Y3MgCu2AgIn2 [Amm2] by DFT (r2SCAN) => interband contribution to ε<sub>2</sub> at 3 eV 12, interband contribution to ε<sub>2</sub> at 5 eV 6.9
Ba<sub>4</sub>Pt<sub>3</sub>Ge [Pmm2, orthorhombic] by DFT (r2SCAN) => interband contribution to ε<sub>2</sub> at 3 eV 12, interband contribution to ε<sub>2</sub> at 5 eV 5.5
CaMgPd [P-62m, hexagonal] by DFT (r2SCAN) => interband contribution to ε<sub>2</sub> at 0.5 eV 83, interband contribution to ε<sub>2</sub> at 0.75 eV 50, interband contribution to ε<sub>2</sub> at 1 eV 49, interband contribution to ε<sub>2</sub> at 1.25 eV 36, interband contribution to ε<sub>2</sub> at 1.5 eV 17, interband contribution to ε<sub>2</sub> at 2 eV 7.3
Ti<sub>2</sub>IrPtCu<sub>2</sub>In<sub>2</sub> [P-4m2, tetragonal] by DFT (r2SCAN) => interband contribution to ε<sub>2</sub> at 0.5 eV 8.2, interband contribution to ε<sub>2</sub> at 0.75 eV 2.7, interband contribution to ε<sub>2</sub> at 1 eV 14, interband contribution to ε<sub>2</sub> at 1.25 eV 34, interband contribution to ε<sub>2</sub> at 1.5 eV 30, interband contribution to ε<sub>2</sub> at 2 eV 22
Zr<sub>2</sub>Cu<sub>2</sub>Sn [Cmmm, orthorhombic] by DFT (r2SCAN) => interband contribution to ε<sub>2</sub> at 0.5 eV 46, interband contribution to ε<sub>2</sub> at 0.75 eV 31, interband contribution to ε<sub>2</sub> at 1 eV 32, interband contribution to ε<sub>2</sub> at 1.25 eV 24, interband contribution to ε<sub>2</sub> at 1.5 eV 25, interband contribution to ε<sub>2</sub> at 2 eV 21
LaPdBi<sub>2</sub> [I4/mmm, tetragonal] by r2SCAN+rVV10 => interband contribution to ε<sub>2</sub> at 0.5 eV 75, interband contribution to ε<sub>2</sub> at 0.75 eV 50, interband contribution to ε<sub>2</sub> at 1 eV 29, interband contribution to ε<sub>2</sub> at 1.25 eV 19, interband contribution to ε<sub>2</sub> at 1.5 eV 15, interband contribution to ε<sub>2</sub> at 2 eV 15
SrAu<sub>4</sub>Al<sub>8</sub>Si [P4mm, tetragonal] by DFT (r2SCAN) => interband contribution to ε<sub>2</sub> at 3 eV 18, interband contribution to ε<sub>2</sub> at 5 eV 7.1
Y<sub>4</sub>PdZn<sub>2</sub>Al [R-3m, rhombohedral] by DFT (r2SCAN) => interband contribution to ε<sub>2</sub> at 3 eV 13, interband contribution to ε<sub>2</sub> at 5 eV 6.3